Task: estimate the r2SCAN result for the (010) surface of Mg2CdTe3 in Cc (13.7 Å film).
Answer: specific surface energy 0.3 J m⁻²

Task: estimate the WC result for the (110) surface of Au3In3Sn2 in Pmm2 (7.1 Å film) (remark: doubtful: it includes the strain energy of another functional's geometry).
Answer: specific surface energy 0.7 J m⁻²

Task: estimate the MACE-MPA-0 (machine-learned potential) result for the (1 1 0) face of Mg<sub>3</sub>ScNi<sub>4</sub> in P4/mmm (4.4-Å-thick slab).
Answer: specific surface energy 1.1 J m⁻²

Task: estimate the HSEsol+SOC result for the (0001) face of CoPt<sub>2</sub>Al<sub>4</sub> in R-3m (20.3-Å-thick slab) (remark: doubtful: it includes the strain energy of another functional's geometry).
Answer: specific surface energy 1.6 J m⁻²

Task: estimate the PBEsol result for the (100) surface of SrCaTe4 in P4/nbm (3.4 Å film).
Answer: specific surface energy 0.5 J m⁻²

Q: What does rMS-RPBEl give for the (10-10) surface of Sc4Ru3Ga in R-3m (6.5 Å film) (remark: doubtful: it includes the strain energy of another functional's geometry)?
A: The specific surface energy is 2.0 J m⁻².

Q: What does MACE-MPA-0+D3(BJ) (machine-learned potential) give for the (1 0 0) face of Sr<sub>2</sub>CuGaO<sub>3</sub>S in P4/nmm (3.8-Å-thick slab)?
A: The specific surface energy is 1.0 J m⁻².

Q: What does r2SCAN+rVV10+SOC give for the (11-20) face of CuGePS in R3m (5.6-Å-thick slab) (remark: doubtful: it includes the strain energy of another functional's geometry)?
A: The specific surface energy is 0.9 J m⁻².

Q: What does PET-OMat-S (machine-learned potential) give for the (110) surface of HfPdNi in I4mm (9.3 Å film)?
A: The specific surface energy is 1.5 J m⁻².

Task: estimate the r2SCAN+rVV10 result for the (100) surface of WPt2Ni2 in C2/m (9.0 Å film) (remark: doubtful: it includes the strain energy of another functional's geometry).
Answer: specific surface energy 3.5 J m⁻²

Q: What does PET-OMAD-S (machine-learned potential) give for the (1 1 0) face of Rh<sub>8</sub>Al in I4/mmm (17.0-Å-thick slab)?
A: The specific surface energy is 2.5 J m⁻².

Task: estimate the r2SCAN result for the (1 1 0) face of V<sub>3</sub>Ni<sub>2</sub> in I4/mmm (5.3-Å-thick slab).
Answer: specific surface energy 2.9 J m⁻²

Q: What does PBEsol give for the (001) surface of AuAgSn2 in P21/m (14.1 Å film)?
A: The specific surface energy is 0.5 J m⁻².

Task: estimate the r2SCAN result for the (1 0 0) face of Sc<sub>5</sub>PSe<sub>4</sub> in I4/m (8.5-Å-thick slab).
Answer: specific surface energy 0.9 J m⁻²

Task: estimate the PBEsol result for the (1 1 0) face of KBaHgSb in F-43m (8.7-Å-thick slab).
Answer: specific surface energy 0.4 J m⁻²

Task: estimate the r2SCAN result for the (11-20) face of Na<sub>2</sub>ScO<sub>6</sub>I in R-3 (11.0-Å-thick slab).
Answer: specific surface energy 1.5 J m⁻²

Task: estimate the PBEsol result for the (11-20) face of Pt<sub>2</sub>CuZn in R-3m (4.1-Å-thick slab).
Answer: specific surface energy 2.0 J m⁻²

Task: estimate the PBEsol result for the (11-20) face of KLiHgF<sub>6</sub> in P312 (8.1-Å-thick slab).
Answer: specific surface energy 0.2 J m⁻²

Q: What does PBEsol give for the (0 1 0) face of CsKPt<sub>2</sub>O<sub>4</sub> in Amm2 (7.6-Å-thick slab)?
A: The specific surface energy is 0.2 J m⁻².

Task: estimate the r2SCAN+D3(BJ)-ATM result for the (1 0 0) face of Sr<sub>2</sub>Cu<sub>2</sub>ZnO<sub>2</sub>Se<sub>2</sub> in I4/mmm (6.0-Å-thick slab).
Answer: specific surface energy 1.0 J m⁻²

Task: estimate the r2SCAN result for the (0001) surface of Ir2Pt in P-3m1 (13.4 Å film).
Answer: specific surface energy 2.8 J m⁻²

Task: estimate the r2SCAN result for the (10-10) face of MgCu<sub>2</sub>In in P6<sub>3</sub>/mmc (11.3-Å-thick slab).
Answer: specific surface energy 1.4 J m⁻²

Q: What does PBEsol give for the (1 0 0) face of ZrTi<sub>4</sub>Ir in C2/m (12.1-Å-thick slab)?
A: The specific surface energy is 2.4 J m⁻².

Task: estimate the MS-B86bl result for the (11-20) surface of Au2SnSb in R3m (8.3 Å film) (remark: doubtful: it includes the strain energy of another functional's geometry).
Answer: specific surface energy 0.4 J m⁻²

Task: estimate the HSE06 result for the (0 1 0) face of TiCu<sub>3</sub>O<sub>4</sub> in Cm (4.4-Å-thick slab) (remark: doubtful: it includes the strain energy of another functional's geometry).
Answer: specific surface energy 0.7 J m⁻²

Q: What does PBEsol give for the (010) surface of Ti4TaMn in C2/m (6.6 Å film)?
A: The specific surface energy is 2.3 J m⁻².

Task: estimate the SCAN+rVV10 result for the (111) surface of Rh3Sn in Pm-3m (9.0 Å film).
Answer: specific surface energy 1.6 J m⁻²

Task: estimate the r2SCAN result for the (10-10) face of PdNi<sub>3</sub> in R-3m (5.2-Å-thick slab).
Answer: specific surface energy 2.0 J m⁻²

Q: What does MACE-MPA-0 (machine-learned potential) give for the (10-11) face of CaMg<sub>2</sub>P<sub>2</sub>O<sub>8</sub> in P-3 (3.8-Å-thick slab)?
A: The specific surface energy is 0.6 J m⁻².

Q: What does WC give for the (1 1 1) face of Pd<sub>6</sub>Zn<sub>2</sub>B in Fm-3m (13.7-Å-thick slab) (remark: doubtful: it includes the strain energy of another functional's geometry)?
A: The specific surface energy is 1.6 J m⁻².

Task: estimate the PBEsol result for the (010) surface of La2Cu2O5 in Pbam (5.2 Å film).
Answer: specific surface energy 0.7 J m⁻²

Q: What does HSE06 give for the (11-20) surface of Y2C electride in R-3m (10.7 Å film) (remark: doubtful: it includes the strain energy of another functional's geometry)?
A: The specific surface energy is 1.4 J m⁻².